Computed values

We ran r2SCAN-D4 on a saddle from the learned potential OrbMol-v2 on the gas-phase insertion Ru(CH3)Cp(CO)2 + SiCl2 → Ru(SiCl2CH3)Cp(CO)2 (remark: not checked against measurements; DFT didn't confirm this saddle) and found that its Eel(TS) − ΣE_el(isolated reactants) for the singlet path is 66.2 kJ/mol. When the gas-phase reaction of RhF6 with (CH3)2NNH2 to form Rh(CH3N(CH3)NH)F5 by proton transfer and HF elimination is calculated with ωB97M-V on a saddle from the learned potential OrbMol-v2 (remark: not checked against measurements; DFT didn't confirm this saddle), the transition-state electronic energy relative to the separated reactants (quartet path) is -227.0 kJ/mol. When the gas-phase oxidative addition Ru(tmm)(CO)2 + Cl2 → Ru(tmm)Cl2(CO)2 (tmm: trimethylenemethane) is calculated with r2SCAN-D4 on a saddle from the learned potential OrbMol-v2 (remark: not checked against measurements; DFT didn't confirm this saddle), the Eel(TS) − ΣE_el(isolated reactants) for the singlet path is -14.8 kJ/mol. When the gas-phase formation of IrCl2F4 and HF from IrClF5 and HCl by protonolysis is calculated with PBE0-D3(BJ) on a saddle from the learned potential OrbMol-v2 (remark: not checked against measurements; DFT didn't confirm this saddle; strong spin-orbit coupling is left out), the transition-state electronic energy relative to the separated reactants (quartet path, step 1 of 2) is 19.7 kJ/mol.